At the r2SCAN+rVV10 level, a Si atom (in ClH2Si; bonded to 2 H and Cl, and to Ta of the surface) of reacted SiH2Cl2 (split into ClH2Si (on Ta) and Cl (on Ta)) on structurally distorted (100)-oriented cubic TaN with a bare surface (θ = 0.65 nm⁻²) (remark: the thin slab distorts; the surface is metastable, as it has a lower form; other products may be lower) shows an internuclear distance of the silicon-hydrogen bond of 1.49 angstrom, an internuclear distance of the silicon-chlorine bond of 2.25 angstrom, a silicon–tantalum bond distance to the surface of 2.63 angstrom and a z coordinate relative to the highest non-hydrogen atom of the slab without adsorbate of 2.0 angstrom. At the transition-state theory on optB88-vdW//r2SCAN+rVV10 (no better than guessing on published processes) level, the initial uptake of bis(cyclopentadienyl)dimethylhafnium after the inhibitor 3-hexyne (100 Pa; a full layer wherever it stays) on bare tungsten(110) versus amorphous SiO$_2$, OH coverage 4.1 nm⁻² (precursor partial pressure 10 Pa) (remark: r2SCAN+rVV10 missed its lab check on sticking probabilities; first steps on ideal surfaces, not a film's selectivity; one patch of a glass that a learned potential made; the limits are for a further step that takes 1 s or no time; the slab has a lower form; this approach missed its lab check on selectivity; uptake on W(110) may be too low) shows a lower limit of log10 of the uptake-rate ratio W(110)/SiO$_2$ at 350 °C of -27.1 and an upper limit of log10 of the uptake rate on W(110) over that on SiO$_2$ at 350 °C of -25.6. At the PBEsol ΔSCF on r2SCAN+rVV10 geometries level, an O atom (bonded to C, and to Ru of the surface) of intact adsorbed acetic acid on bare Ru(0001) (coverage 0.99 per nm²) (remark: not checked against measurements) shows a BE(O 1s) + Φ(adsorbate-free surface) − BE(O 1s, O bonded to C in AcOH gas) of -0.84 eV. According to r2SCAN+rVV10, bis(tert-butylimido)bis(dimethylamido)molybdenum adsorbed on a full inhibitor layer of bis(dimethylamino)dimethylsilane (bound by SiMe2(NMe2)2 → SiC4H12N* + C2H6N*; 1.1 per nm²) on bare TiN(100) surface (simulation cell cross-section 1.78 nm²) has a shortest hydrogen–titanium distance, from the molecule to the surface of 2.82 angstrom, a height of the precursor Mo atom above the topmost heavy atom of the undisturbed layer of 3.2 angstrom and a net Bader charge on the adsorbed molecule of -0.02 e. According to r2SCAN+rVV10//rev-vdW-DF2, CH$_3$N(C)CH$_2$CH(CH$_2$)O on the (111) surface of nickel (remark: the same calculation in rev-vdW-DF2 missed its lab check) has a formation energy with CH$_4$(g), NH$_3$(g), H$_2$O(g) and H$_2$(g) as reference species of 5.51 eV. At the HSE06-D3(BJ)//r2SCAN+rVV10 level, the etch step (*N)2(*NH)Si(OH) + H2O(g) → (*N)2Si(OH)2···*NH2 (H2O adding across the Si-N back bond (to *NH), with a neighbouring group of the surface as the proton's relay) on β-Si3N4(0001) with 6.0 NH2 and 6.0 NH per nm² (1.50 nm² cell) shows a calculated band gap of the thin slab before the reaction step, including surface states of 4.39 eV, a HOMO level of the slab before the etch step (E$_{vac}$ = 0) of -5.08 eV, a slab LUMO energy vs. vacuum before the reaction step of -0.69 eV, a calculated transition-state bandgap of the thin slab with surface states of 4.05 eV and a calculated thin-slab energy gap with the products still on the surface, taking surface states into account of 4.31 eV. At the r2SCAN+rVV10 level, the reaction O-[C3H9Si]* + GaCl3 → O-GaCl2* + [C3H9Si]Cl at a full inhibitor layer of (dimethylamino)trimethylsilane (bound by SiMe3(NMe2) + H* → SiC3H9* + C2H7N; 2.7 per nm²), less one molecule per cell, on amorphous Al$_2$O$_3$ with 7.2 OH/nm² (simulation cell cross-section 1.11 nm²) (remark: one patch of a glass that a learned potential made; the slab has a lower form) shows a partial charge of the reacting O atom at the transition state from Bader analysis of -1.49 e, a partial charge of the reacting Si atom at the transition state from Bader analysis of 2.91 e, a partial charge of the reacting Ga atom at the transition state from Bader analysis of 1.74 e and a partial charge of the reacting Cl atom at the transition state from Bader analysis of -0.67 e. According to rev-vdW-DF2 with HSE06 band edges, substitutional In (In$_{Si}$) in diamond cubic Si (chemical potentials referenced to the elemental phases) (remark: not checked against measurements) has a formation energy (E$_F$ = E$_g$/2) of 1.57 eV and a stable charge state q at midgap E$_F$ of -1 e. According to r2SCAN ΔSCF on r2SCAN+rVV10 geometries, a C atom (in a molecule with no bond to the surface; bonded to H and 2 N) of intact adsorbed imidazole on amorphous SiO2 with 4.1 Si-CH3 per nm² (coverage 0.69 per nm²) (remark: not checked against measurements; one small patch, and a learned potential made the glass) has a core-level C 1s binding-energy shift (relative to C bonded to H and 2 N in gaseous imidazole) of -1.39 eV, an initial-state part of the C 1s shift (relative to C bonded to H and 2 N in gaseous imidazole) of -0.42 eV and a final-state (screening) part of the C 1s shift (relative to C bonded to H and 2 N in gaseous imidazole) of -0.97 eV. According to scalar-relativistic Hartree-Fock, an isolated neutral He–Sn atom pair (lowest electronic state found, classical scattering, repulsive part of the potential, vs. center-of-mass energy) (remark: not checked against measurements) has a momentum-transfer cross section at 100 eV of 1.81 Å², a momentum-transfer cross section at 300 eV of 0.880 Å², a momentum-transfer cross section at 1000 eV of 0.358 Å² and a momentum-transfer cross section at 3000 eV of 0.132 Å². According to r2SCAN-D4//ωB97X-D3(BJ), the gas-phase dissociative electron attachment e⁻ + V(OMe)2 → V(OMe)⁻ + OCH3 (remark: not checked against measurements) has a 0 K thermochemical limit for the reaction of 4.16 eV. According to transition-state theory on ωB97M-V//r2SCAN+rVV10 with a CCSD(T) cluster correction, the reaction H2(g) + Cl* → H* + HCl(g) (exchange with a surface group; the two bonds swap partners) at a surface Ge atom on Cl-covered Ge(110) (1.36 nm² cell) (remark: not checked against measurements; a higher saddle may lie on the way; includes the strain of a crowded layer) has a log10 r (r in s⁻¹ per free site), from the gas phase at 1 Torr and 300 °C of -14.2, a log10 r (r in s⁻¹ per free site), from the gas phase at 1 Torr and 400 °C of -11.5 and a log10 r (r in s⁻¹ per free site), from the gas phase at 1 Torr and 500 °C of -9.5.